aqueous-phase HOCl oxidation of the Si(SiH₃)F₂-SiH₃ cluster model of Si at its Si-Si bond, 3 further explicit waters, etchant at 1 mol/L, multistep oxidation / LC-ωPBE-D3(BJ)/SMD//B3LYP-D4 (remark: this method missed its lab check) / Gibbs free energy of the reactant complex relative to the separated reactants at 25 °C: 21.5 kJ mol⁻¹ / Gibbs free energy of the intermediate (adduct) relative to the separated reactants at 25 °C: 36.5 kJ mol⁻¹ / Gibbs energy of the second transition state relative to the separated reactants (Si-O forms, Si-Si breaks and O-Cl breaks, 25 °C): 80.7 kJ/mol / ΔGPC relative to isolated reactants (T = 25 °C): -456.8 kJ mol⁻¹
hydroxylated monoclinic HfO₂(-111) surface with 2.3 terminal and 2.3 bridging OH groups per nm², reaction HfCl4 → HfCl3* + Cl*, 1.31 nm² cell / r2SCAN+rVV10 (remark: not checked against measurements; other bonds change too) / reaction energy with the products still adsorbed, referenced to the separated reactants: -2.97 eV
added oxygen atom in amorphous Ta₇₅Si₂₅, mean over cells / r2SCAN (remark: not checked against measurements; the glass itself settled at a site, which makes this unsure; a learned potential made the glass) / zero-point correction to the solution energy at the most stable site (from triplet O2 gas): 0.04 eV / zero-point correction to the activation energy of diffusion: -0.02 eV
amorphous mixed oxide of indium, gallium and zinc in the atomic proportions 10:1:1, O atom (bonded to 3 In at 2.02 to 2.18 Å), defect-free, quenched sample 3 / r2SCAN with semicore states (remark: such values missed their lab check; a learned potential made the glass) / ¹⁷O quadrupole coupling constant (C_Q): 5.46 MHz
ScCu2 (space group I4/mmm) / r2SCAN + Boltzmann transport with electron-phonon scattering (remark: this method missed its lab check) / ρph along the a axis at 295 K: 11.9 μΩ-cm / phonon-limited electrical resistivity along c at 295 K: 14.4 μΩ-cm / electron-phonon resistivity ρe-ph at 295 K (inverse of the orientationally averaged conductivity): 12.6 μΩ-cm / λ_mfp at 295 K, from ρλ/ρe-ph: 11.0 nm
gas-phase dissociation Mo(NtBu)2(NMe2) → Mo(NtBu)(NMe2) + NtBu / B2GP-PLYP-D3(BJ)//ωB97X-D3(BJ) (remark: not checked against measurements) / BDE(0 K): 5.28 eV
bare Cu(111) versus AlN(0001), with NH₂ on three in four of the top Al atoms and NH₃ on the rest, initial uptake of HfCl4 after the inhibitor 3-hexyne (100 Pa; a layer with a one-molecule gap in each cell wherever it stays), precursor at 10 Pa / transition-state theory on rev-vdW-DF2//r2SCAN+rVV10 (no better than guessing on published processes) (remark: this method missed its lab check on sticking probabilities; first steps on ideal surfaces, not a film's selectivity; the limits are for a further step that takes 1 s or no time; this approach missed its lab check on selectivity) / lower limit of log10 of the uptake-rate ratio Cu(111)/AlN at 150 °C: -8.0 / lower limit of log10 of the uptake-rate ratio Cu(111)/AlN at 350 °C: -8.9 / upper limit of log10(R_Cu(111)/R_AlN) for uptake at 150 °C: 0.8 / upper limit of log10(R_Cu(111)/R_AlN) for uptake at 350 °C: 2.1
an interstitial O2 molecule in amorphous InGaZnO4 (cooled at 270 K/ps), mean over sites beside voids / HSE06 (relaxed in HSE06) (remark: a learned potential made the glass; not checked against measurements, and a related check on crystals missed) / effective correlation energy U: 0.41 eV
hexagonal gallium(III) nitride (space group #186), (0001) I1 intrinsic stacking fault, with 10×10²⁰ free electrons per cm³ / r2SCAN / expansion normal to the fault plane: 0.001 Å
aqueous process that converts HF + Zn(OH)(OIn(OH)₂(H₂O))(H₂O)₂ to InF(OH)₂(H₂O) + Zn(OH)₂(H₂O)₂, undissociated molecules at 1 mol/L in pure water, no explicit solvent / DLPNO-CCSD(T)/CBS//B3LYP-D4 plus ωB97M-V/SMD solvation (remark: checked against only a few measurements; the continuum hydrates HF too weakly) / free-energy change ΔG from reactants to products at 25 °C: 15.1 kJ mol⁻¹
L21 Ni₂ZnGe, r2SCAN structure / PBEsol / average Fermi velocity: 6.64 ×10⁵ m/s
gas-phase reaction Si(CH3)2(N(CH3)2)2 + Si(NH2)4 → Si(CH3)2(N(CH3)2)(NHSi(NH2)3) + HN(CH3)2, second reactant: a molecular model of an amino group; surface modeled: silicon nitride / transition-state theory with Eckart tunneling on ωB97M-V//ωB97X-D3(BJ) (remark: not checked against measurements) / log₁₀ of the second-order rate constant (cm³ molecule⁻¹ s⁻¹) in the infinite-pressure limit at 100 °C: -35.4 / log₁₀ of the second-order rate constant (cm³ molecule⁻¹ s⁻¹) in the infinite-pressure limit at 200 °C: -31.4 / log₁₀ of the second-order rate constant (cm³ molecule⁻¹ s⁻¹) in the infinite-pressure limit at 300 °C: -28.8 / log₁₀ of the second-order rate constant (cm³ molecule⁻¹ s⁻¹) in the infinite-pressure limit at 400 °C: -26.9
gaseous cyclo[C(CHCH3)CHCHCHCH], 10 Pa in 100 Pa of N2 / unimolecular rate theory on r2SCAN-D4//PBE0-D3(BJ) (remark: the same calculation in ωB97M-V missed its lab check on main-group rates; faster routes may be missing) / log10 of an upper bound on the total one-step unimolecular decomposition rate in s⁻¹ at 100 °C: -27.3 / log10 of an upper bound on the total one-step unimolecular decomposition rate in s⁻¹ at 200 °C: -18.0 / log10 of an upper bound on the total one-step unimolecular decomposition rate in s⁻¹ at 300 °C: -11.9 / log10 of an upper bound on the total one-step unimolecular decomposition rate in s⁻¹ at 400 °C: -7.7 / temperature at which the upper bound on the total single-step unimolecular decomposition rate constant reaches 0.01 s⁻¹: 600 °C
cubic nickel monoaluminide (space group #221), (3 -1 1) facet, unreconstructed, vicinal to Al-ended (100), second lowest-energy edge termination in PBEsol at midway chemical potentials, whose least coordinated atom is Al with 6 neighbours, stoichiometric / PBEsol (remark: not checked against measurements) / surface energy σ (chemical potentials midway between the pure elements' limits): 2.24 J/m²
rutile TiO2 with 4 interstitial H and 1 Ti vacancy in 16 formula units, lowest arrangement found, stress-free, space group C2/m, the ideal rutile cell's axes a ≤ b / PBEsol on r2SCAN+rVV10 geometries (remark: not checked against measurements) / a-axis Born effective charge averaged over the H atoms: 0.76 e / average Born effective charge of H along the b axis: 0.76 e / avg. H Born effective charge (BEC, cc component): 0.78 e
Ni substituting for Mo at the (112)[1-10] symmetric tilt grain boundary in C11b MoSi2, substituting on the most compressed Mo site, one solute atom per 0.82 nm² / r2SCAN (remark: not checked against measurements) / solute segregation energy, referenced to a substitutional site in bulk MoSi₂ (negative values favour segregation): -0.74 eV